First-principles data

Q: What does LAK on r2SCAN geometries give for an O atom (bonded to 2 In and 1 Ga at 1.84 to 2.16 Å) in low-density a-InGaZnO4 model with ρ = 5.53 g·cm⁻³ (defect-free, quenched sample 4) (remark: such values missed their lab check; a learned potential made the glass)?
A: The ¹⁷O quadrupole coupling constant (C_Q) is 4.20 MHz.